formula	symmetry	case	functional	remark	surface energy γ [J m⁻²]
Co₂ThGe₂	No. 139	(105) surface plane	DFT-r2SCAN	-	1.44
PaVO5	C2/c	(22-1) surface	r²SCAN+rVV10	perhaps lowered by a distortion	0.89
SiS	No. 62	(110) surface plane	DFT-r2SCAN	-	0.12
Al₅NiFe	No. 38	(001) surface plane, no spin	DFT-r2SCAN	-	1.58
Mn₃Mo₃B₈	No. 25	(111) surface plane	DFT-r2SCAN	-	2.15
AlAgCl₄	No. 82	(112) surface plane	r²SCAN+rVV10	-	0.19
CuRh₂Pr₂	No. 15	(101) surface plane	DFT-r2SCAN	-	1.13
Al₂SbAs	No. 115	(100) surface plane	DFT-r2SCAN	-	0.70
Cd₅Li₂O₅	No. 156	(011̄2) surface plane	DFT-r2SCAN	-	0.74
MgB	No. 166	(0001) surface plane	DFT-r2SCAN	-	0.94
Ba2LaAgF8	I4/mmm	(101) surface	DFT-r2SCAN	-	0.49
HgCsBr₃	No. 152	(0001) surface plane	r²SCAN+rVV10	-	0.23
Ni₃Co₄	No. 146	(31̄2̄1) surface plane	r²SCAN+rVV10	-	2.60
CuLaSi	No. 194	(101̄3) surface plane	DFT-PBEsol	-	1.24
TlMoTi₂	No. 123	(001) surface plane	DFT-r2SCAN	-	1.45
Co₉ZrHf₂	No. 166	(112̄3) surface plane	DFT-r2SCAN	-	2.48
LiNiPO4	Cmcm	(010) surface	r²SCAN+U	may be polar	2.33
ilmenite-type ZnTiO3	R-3	(10-14) surface	r²SCAN+rVV10	-	1.13
CuAu-I ordered InGaAs2	P-4m2	(110) surface	DFT-r2SCAN	-	0.77
Al₆NaSb₇Te₈Cl₂₄	No. 1	(001) surface plane	r²SCAN+rVV10	-	0.16
Ti4ON	I41md	(100) surface	DFT-r2SCAN	-	2.34
monazite-type BiPO₄	No. 14	(010) surface plane	DFT-r2SCAN	-	0.50
SmRhSn	P-62m	(10-11) surface	DFT-r2SCAN	-	1.27
ErFe4B	P6/mmm	(10-10) surface	DFT-r2SCAN	-	2.22
CuRhV₆	No. 200	(221) surface plane	DFT-r2SCAN	-	3.06
double perovskite WCa₃O₆	-	(011) surface plane	DFT-r2SCAN	-	1.23
Ca3Si2O7	Ima2	(112) surface	DFT-r2SCAN	-	1.17
NbCo₃Li₂O₈	No. 186	(112̄0) surface plane, no spin	r²SCAN+U	-	1.51
Be₂CaP₂	No. 164	(0001) surface plane	DFT-r2SCAN	-	0.68
BiAlB₂O₆	No. 5	(111) surface plane	DFT-r2SCAN	-	0.86
CaAs₂	No. 98	(301) surface plane	DFT-r2SCAN	perhaps lowered by a distortion	0.34
CoFe₃Nb₂	No. 194	(101̄0) surface plane	DFT-r2SCAN	-	2.57